Pd7RhS8 (space group Pm) was studied in r2SCAN meta-GGA, where its D_calc equals 6.62 g/cc, its decomposition energy (negative if stable) equals 37 meV per atom and its crystal binding energy relative to isolated atoms equals 4.05 eV atom⁻¹. Within r2SCAN meta-GGA, tetragonal BaRuIrAs2 (space group I-4m2) is found to have a magnetization M of 0.0 μB per atom.